DFT results

r2SCAN with HSE06 band edges predicts that the point defect W_i in c-BP (with the pure elements as reservoirs) (remark: a lower state may be missing; not checked against measurements) has a defect formation energy with E_F halfway between the VBM and CBM of 7.04 eV and a defect charge state q (E_F at midgap) of 0.00 e. HSE06 predicts that the point defect In_Zn in wurtzite ZnO (with the pure elements as reservoirs) (remark: not checked against measurements) has a defect formation energy with E_F halfway between the VBM and CBM of -0.30 eV, a defect charge state q (E_F at midgap) of 1 e and a formation energy E_f of the defect with charge +1 for a Fermi level at the top of the valence band of -1.57 eV.